DFT results

1. KTlPb2Cl6 in R3, +1% biaxial strain in the (10-10) plane: DD-RSH-CAM calculated VBM–CBM gap 4.92 eV
2. barium silver tin sulfide BaAg$_2$SnS$_4$ in I222, -3.6% uniaxial strain along [010], other dimensions held: GW (G0W0@HSE06) calculated VBM–CBM gap 1.66 eV; vs observed: unstrained BaAg2SnS4 (orthorhombic, I222): band gap 1.88 eV (single crystal)
3. scandium aluminum nitride ScAlN$_2$ in R3m, at 4 GPa: HSE06 calculated VBM–CBM gap 4.20 eV
4. Nb3Ti2Mo in Amm2: r²SCAN calculated VBM–CBM gap 0.00 eV
5. LiAgSe in Cmme: HSE06 calculated VBM–CBM gap 2.62 eV
6. sodium bismuth sulfide Na$_3$BiS$_4$ in I-42m, on the lattice of Ag3BiS4: GW (G0W0@r²SCAN) calculated VBM–CBM gap 3.27 eV
7. Al2PSb in Cm: HSE06 calculated VBM–CBM gap 1.40 eV
8. Sn$_3$HfS$_4$Se$_4$ in P3m1: r²SCAN+D3(BJ) calculated VBM–CBM gap 0.72 eV
9. molybdenum arsenide Mo$_3$As in Pm-3n, on the lattice of Nb3As: HSE06 calculated VBM–CBM gap 0.00 eV
10. Ge3C in Imm2: LDA calculated VBM–CBM gap 0.00 eV
11. indium aluminum sulfide InAlS$_3$ in R3m, +2.25% biaxial strain in the (0001) plane: rev-vdW-DF2 calculated VBM–CBM gap 1.50 eV
12. ZrGeO$_4$ in C2/m, on the lattice of TiGeO4: DD-r²SCANH calculated VBM–CBM gap 6.53 eV
13. nickel silver telluride NiAgTe in P4/nmm, on the lattice of NiCuTe: HSE06 calculated VBM–CBM gap 0.00 eV
14. InAl3P2Sb2 in R3m, +1.5% biaxial strain in the (0001) plane, other dimensions held: HSE06 calculated VBM–CBM gap 1.07 eV
15. intermetallic Ba$_2$Sr$_3$Pd in Immm, -1.6% biaxial strain in the (001) plane: HSE06 calculated VBM–CBM gap 0.00 eV
16. Bi$_2$GeO$_5$ in Cmc2$_1$, +1% biaxial strain in the (001) plane: HSE06 calculated VBM–CBM gap 3.82 eV; vs observed: Bi2GeO5 (orthorhombic, Cmc21): optical gap 3.35 eV (powder, nanostructure, from absorption edge near 370 nm, nanosheet microflowers, UV-vis diffuse reflectance)